PBEsol run on WGeSi (space group I4mm), (110) surface, 6.9 Å film finished: mean distance to the nearest neighbour = 2.541 Å, distance between the film's outermost nuclei = 5.013 Å, shortest distance between two atoms = 2.485 Å
PBE run on PdNiSi2 (space group P21/m), (010) surface, 5.1 Å film finished: surface energy = 1.4 J/m2
HSE06 run on K2TaNbO6 (space group R3m) finished: computed band gap = 3.6 eV; vs measured: KTa0.5Nb0.5O3 (alloy): band gap = 3.6 eV
r2SCAN+rVV10 run on HfZr (space group P-6m2), (11-20) surface, 16.1 Å film (remark: doubtful: it includes the strain energy of another functional's geometry) finished: surface energy = 2.1 J/m2
MACE-MPA-0 (machine-learned potential) run on tetragonal SrPd2BiP (space group I4mm) finished: volume = 22 Å³/atom
MACE-MPA-0 (machine-learned potential) run on tetragonal ordered Sr0.5Ca0.5TiO3 (space group I-42m), neutral Ti(Ca), relative to the pure elements, supercell of 40 atoms finished: defect formation energy = 2.4 eV
SCAN run on trigonal ordered MoS1.75Se0.25 (space group P3m1), As(S) (site 3 of 7), doped with 14.3% arsenic (remark: doubtful) finished: net spin moment of the cell = 0.461 μB, largest spin moment on one atom = 0.261 μB
PBE run on rhombohedral VF3 (space group R-3c), Hf(V), doped with 25% hafnium finished: net spin moment of the cell = 7 μB, largest spin moment on one atom = 2.175 μB
MACE-MPA-0 (machine-learned potential) run on cubic Li3Pb (space group Fm-3m), neutral Va(Pb), 32-atom host supercell, Pb-rich regime finished: defect formation energy = 1.2 eV
HSE06 run on delafossite AgRhO2 (space group R-3m), (11-20) surface, 6.2 Å film finished: electron affinity = 4.1 eV
BLYP run on cubic ordered BeSe0.25S0.75 (space group P-43m) finished: highest zone-centre vibration of the computed cell = 631.7 cm⁻¹, energy of mixing from BeSe and BeS in the F-43m structure = 13.78 meV/atom
PET-MAD-S 1.6 (machine-learned potential) run on Pb2TeS (space group R-3m), (11-20) surface, 6.5 Å film finished: surface energy = 0.5 J/m2
PBEsol run on trigonal VNbCN (space group P3m1), (11-20) surface plane, t_film = 8.7 Å finished: mean distance to the nearest neighbour = 2.020 Å, distance between the film's outermost nuclei = 7.226 Å, shortest distance between two atoms = 1.877 Å
HSE03 run on trigonal InBNP (space group P3m1), (11-20) surface plane, t_film = 5.1 Å finished: computed smallest direct gap = 1.133 eV
r2SCAN run on rhombohedral LiAgReI6 (space group R3), free-standing 2D crystal, 1 layer thick (remark: doubtful: it includes the strain energy of another functional's geometry) finished: energy of formation = -0.6 eV/atom
PBEsol run on LaNi2SiGe (space group I4mm), (110) surface, 4.1 Å film finished: work function = 3.9 eV
PBE run on B2 FeRh, (110) surface plane, t_film = 12.8 Å finished: surface energy = 1.9 J/m2
PBEsol run on R8 Ge, Sn(Ge) (site 1 of 2), doped with 6.25% tin finished: lattice constant a = 9.970 Å, lattice constant c = 5.900 Å, mean distance from the doped site to its 4 nearest neighbours = 2.656 Å, change in volume per atom = 2.837 %
PW91 run on RhGe (space group Pnma), (001) surface, 9.7 Å film (remark: doubtful: it includes the strain energy of another functional's geometry) finished: surface energy = 1.6 J/m2
PBEsol run on orthorhombic NbMoB4 (space group Pmmm) finished: density of states within about 0.4 eV of the Fermi level = 0.407 states/eV per atom
PBE+D3(BJ) run on tetragonal CuSnO2 (space group P4mm) finished: density of states within about 0.2 eV of the Fermi level = 0.435 states/eV per atom, mean Fermi velocity = 3.300 10⁵ m/s
r2SCAN run on rhombohedral HfNbV4 (space group R-3m) (remark: doubtful) finished: density of states within about 0.4 eV of the Fermi level = 1.459 states/eV per atom
rev-vdW-DF2 run on WMoTe4 (space group Pmn21), sheet, 1 layer finished: work function = 4.7 eV
HSE06@PBE run on r-BN, free-standing 2D crystal, 2L (remark: doubtful) finished: electron affinity = 1.0 eV; vs measured: BN (cubic, F-43m): electron affinity = -0.3 eV
MACE-MPA-0 (machine-learned potential) run on In2MnFeO6 (space group P-6m2) (remark: not the ground state) finished: elastic constant C44 = 76.11 GPa
vdW-DF-cx run on Sc2Te3 (space group R-3m), sheet, 3 layers finished: mean electron mass = 0.45 m_e
HSEsol run on LuScTa2O8 (space group C2), neutral Ta vacancy (site 1 of 2), 24-atom cell finished: computed widest gap near the Fermi level = 2.852 eV, computed gap between filled and empty levels = 0.231 eV, net spin moment of the cell = 5 μB, largest spin moment on one atom = 1.140 μB
r2SCAN run on chalcopyrite CuGaSe2 (space group I-42d), (110) surface plane, t_film = 5.9 Å finished: computed band gap = 0.8 eV; vs measured: bulk CuGaSe2 (chalcopyrite, I-42d): band gap = 1.7 eV (direct)
LDA run on Cu3In2AlO6 (space group C2/m), (100) surface, 21.4 Å film (remark: doubtful: it includes the strain energy of another functional's geometry) finished: surface energy = 2.1 J/m2
HSE06@PBE run on orthorhombic ordered Ga0.8Al0.2As (space group Imm2), (100) surface plane, t_film = 8.1 Å finished: computed smallest direct gap = 1.636 eV; vs measured: Ga0.8Al0.2As (alloy, F-43m): band gap = 1.7 eV (film, host layers of quantum well solar cell)
PBE run on BiSbSeTe2, neutral Va(Sb) (next to 2 Se and 4 Te) in a sheet, 20 atoms per supercell (remark: doubtful) finished: work function = 5.1 eV
MACE-MPA-0 (machine-learned potential) run on A15 V3Si, neutral Va(Si), 32-atom host supercell, Si-rich regime finished: defect formation energy = 4.4 eV